Calculated properties

| Crystal | Space group | Method | Volume [Å³/atom] |
|---|---|---|---|
| AgPuBr₄ | C2/m | r2SCAN+rVV10 | 31.0 |
| TaNbVRu | F4̄3m | r²SCAN | 15.6 |
| EuNbF₆ | R3̄m | r²SCAN | 20.9 |
| CuAs2O6 | P42/mnm | r2SCAN+U | 9.4 |
| Sr2(PO4)Cl | Pbcm | r²SCAN | 16.7 |
| CaB2S4 | P21/c | r²SCAN | 17.9 |
| NaTl2ScI6 | R3 | r2SCAN+rVV10 | 39.2 |
| Sr₂MgAu₄Ga₃ | P4̄m2 | r²SCAN | 21.9 |
| MgAgInSn | Cm | r²SCAN | 24.1 |
| Pd₅In₆ | Immm | r²SCAN | 18.6 |
| Nd₂Ru₃Ge₅ | Ibam | r²SCAN | 18.2 |
| KSmMgCl₆ | P3̄1c | r2SCAN+rVV10 | 28.9 |